Simulation summary

## (11-20)-oriented ordered In0.5Al1.5NAs surface in P3m1, 5.5 Å film
HSE06 results
ionisation energy: 5.51 eV

## Hf2TaSi2, (100) film, about 14 Å thick (on the ordered crystal's own axes)
PBEsol results
DOS near E_F (about ±0.2 eV): 0.701 states/eV per atom

## Cd6SSe3Te2 in Pm, antimony on the tellurium site (site 1 of 2), 1 in 8
HSE06 results
substitutional energy: 1.88 eV

## NaBC in P-6m2, germanium on the boron site, 1 in 12
DD-RSH-CAM results
remark: doubtful
net magnetic moment of the simulation cell (spin only): 0.000 Bohr magnetons
largest local magnetic moment (spin contribution): 0.000 Bohr magnetons

## Cd3Ag3Mg2 in P-6m2, indium on the cadmium site, 1 in 9
PBEsol results
DOS near E_F (about ±0.4 eV): 0.276 states/eV per atom

## GeSi2 in Fmmm
GFN1-xTB (tight binding) results
computed E_LUMO − E_HOMO: 0.000 eV

## CdHgZn2Te4 in Cm, (010) surface, 11.1 Å film
mBEEF results
ionisation energy: 5.53 eV

## (110)-oriented InZnPd2 surface in Fm-3m, 11.1 Å film
r2SCAN-L results
work function φ: 4.50 eV

## Ru6TaTi in P4/mmm, palladium on the ruthenium site (next to 8 Ru and 4 Ti), 1 in 24
HSE06 results
DOS near E_F (about ±0.4 eV): 0.783 states/eV per atom

## (10-10)-oriented NiBa2F6 surface in P-3m1, 9.9 Å film
HSE06 results
magnetization M: 0.22 Bohr magnetons per atom

## (110)-oriented AlPt2Mn surface in P4/mmm, 8.0 Å film
HSE06 results
remark: not the ground state
work function φ: 4.59 eV

## Ag2AuS2 in I4/mmm
HSE06 results
computed band-gap energy: 0.00 eV

## Zn2Co3Nb2 in R-3m
PET-OMat-S (machine-learned potential) results
atomic volume: 14.3 Å3/atom

## Cs2AuCdO in P21/m, (010) surface, 4.9 Å film
HSEsol results
computed band-gap energy: 1.54 eV

## Sb2AsS2 in C2/m, indium on the antimony site (3-fold site), 1 in 12
LDA results
remark: doubtful: it includes the strain energy of another functional's geometry
substitutional energy: 0.39 eV

## CrInO3 in R-3
SevenNet-0 (machine-learned potential) results
G_VRH: 60.26 GPa
Hill-averaged Young's modulus: 162.7 GPa
single-crystal elastic constant C11: 276.2 GPa
single-crystal elastic constant C12: 162.8 GPa
single-crystal elastic constant C13: 132.3 GPa
single-crystal elastic constant C33: 231.0 GPa

## Cu3Ag3RuCo in P2/m
HSE12 results
remark: doubtful: it includes the strain energy of another functional's geometry
alloy formation enthalpy from the R-3m parent compounds Co2Ag3Cu3 and Ru2Ag3Cu3: -33.77 meV/atom

## NiPdPtMo in P4mm
LDA results
DOS near E_F (about ±0.4 eV): 0.889 states/eV per atom

## MnN (manganese mononitride) in I4/mmm, gallium on the manganese site, 1 in 16
HSE06 results
net magnetic moment of the simulation cell (spin only): 3.411 Bohr magnetons
largest local magnetic moment (spin contribution): 3.792 Bohr magnetons

## AlPtTi in P6_3/mmc
BEEF-vdW results
DOS near E_F (about ±0.4 eV): 0.758 states/eV per atom

## (100)-oriented CrCoAs2 surface in Pmn2_1, 6.9 Å film
LDA results
remark: doubtful: it includes the strain energy of another functional's geometry
E_surf: 1.48 J/m2

## IrMo3Ta4 in Pmmm
r2SCAN results
unit-cell edge length a: 3.226 Å
lattice parameter b: 4.527 Å
unit cell dimension c: 9.028 Å

## (10-10)-oriented SnAuGd surface in P6_3mc, 12.1 Å film
PBEsol results
work function φ: 4.62 eV

## Cd2MgSSe2 in Imm2
PBEsol+D3(BJ) results
computed minimum direct band gap: 1.132 eV

## PtPdRb2O4 in Amm2
PBEsol results
wavenumber of the lowest-lying optical phonon at the Brillouin zone centre (negative if imaginary): 59.44 cm⁻¹

## TaZr3Se8 in C2/m, 2D form, 1 layer
HSE06+D3(BJ) results
remark: doubtful: it includes the strain energy of another functional's geometry
E_form: -1.18 eV/atom

## (001)-oriented PtCa2As2 surface in C2/m, 9.6 Å film
HSE06 results
work function φ: 4.38 eV

## Ga3Sr2 in Cmcm, neutral strontium monovacancy (7-fold site), 50-atom cell, Sr-rich
PBEsol results
defect formation enthalpy ΔH_f: 2.40 eV

## In3Al3N5P in Cm
PBEsol results
computed E_LUMO − E_HOMO: 0.000 eV

## MoTe2 (molybdenum(IV) telluride), aluminum on the molybdenum site in a sheet, 11.1% Al
LDA results
work function φ: 4.99 eV

## GaTi3O in Cmcm
MACE-MPA-0 (machine-learned potential) results
E_form: -1.38 eV/atom

## InNi2Mg, (10-10)-oriented slab, about 11 Å thick (on the ordered crystal's own axes), with Tl for the outermost In
PBEsol results
work function φ: 4.53 eV